Pt6ZnSb (Fm-3m); DFT (r2SCAN) (remark: without LO-TO splitting); ω_max(Γ): 194 cm⁻¹
Ba3Bi2Se6 (R-3m), cell parameters taken from Sr3Bi2Se6; LAK; calculated minimum direct energy gap: 1.041 eV
Ta2PtPd (Cmmm); hybrid DFT (HSE06); mean density of states in a window of roughly ±0.2 eV centred on EF: 0.491 states/eV per atom; avg. Fermi velocity vF: 6.614 10⁵ m/s
ScRhZn3Cd (R3m); HSE12 (remark: doubtful: it includes the strain energy of another functional's geometry); ΔE_mix vs. F-43m ScRhZn4 and F-43m ScRhCd4: 36.07 meV/atom
Ga3AlP2Sb2 (Pmm2); MACE-MPA-0 (machine-learned potential); formation energy from the elements: -0.27 eV atom⁻¹
GaAl3N2P2 (P3m1); RPA@r2SCAN; formation energy from the elements: -0.66 eV atom⁻¹
CaPbSO6 (P312); DFT (r2SCAN) (remark: without LO-TO splitting); ω_max(Γ): 712 cm⁻¹
WInO4 (P21/c), uniaxial strain ε = -1.2% along [100]; DFT (r2SCAN); lowest zone-centre optic mode frequency (negative when imaginary): 88.55 cm⁻¹